When a BN/CuBiP2Se6 heterostructure (monolayer on polar monolayer) ((√7×√7)R19° on (1×1), polar layer strained to fit, with BN on its Cu-bearing face and its dipole pointing toward that face) is calculated with rev-vdW-DF2 (remark: not checked against measurements), the interlayer E_bind is 16.09 meV Å⁻², the interlayer distance between facing atomic planes is 3.420 angstrom and the voltage of the top-side vacuum with respect to the bottom-side vacuum is 0.479 V.
We ran LDA on PBEsol geometries on randomly placed interstitial B atoms in Ta (Im-3m, no. 229) (c = 12.0/100 per lattice site) and found that its DOS at EF is 0.97 states/(eV atom).
We ran ωB97M-V/SMD//B3LYP-D4 with 12 explicit outer waters plus a DLPNO-CCSD(T) correction found without them on the binding of the C6H4N3⁻ anion to [Sn(H2O)5]²⁺ yielding [Sn(C6H5N3)(OH)(H2O)2]⁺ + 2 H2O in water (ligand, in any protonation state: benzotriazole) (remark: the same calculation in ωB97M-V/SMD missed its lab check; the method's mean absolute error on like measurements is 2.3 log units) and found that its log stability constant (log₁₀ K) at 25 °C is 3.9.
When an O atom (bonded to 2 In and 1 Zn; 3.67 Å from the defect) at an O vacancy holding one H (charge -1; as H on metal; the missing O was bonded to 1 In, 1 Ga and 1 Zn; nearest metals Ga at 1.4 Å, In at 1.7 Å, Zn at 2.2 Å, Zn at 3.3 Å and In at 3.5 Å) in amorphous InGaZnO4 is calculated with DFT (r2SCAN) (remark: not checked against measurements; a learned potential made the glass; metals trap two of the electrons, and in HSE06 such forms are almost never as stable as charge +1; without the cell's charged background, about 0.2 eV higher per unit of positive charge; with the core hole its sign may differ), the O 1s BE shift (initial state only) vs. mean O BE of the defect-free film is -0.45 eV and the defect-induced initial-state shift in the O 1s binding energy of the same atom is 0.08 eV.